monoclinic titanium orthosilicate (space group P2, No. 3) | hybrid DFT (HSE06) | theoretical Eg (direct): 5.782 eV
trigonal Ba2SrSi6N2O12 (space group P3, No. 143), 3 GPa | GLLB-SC | theoretical Eg (direct): 8.566 eV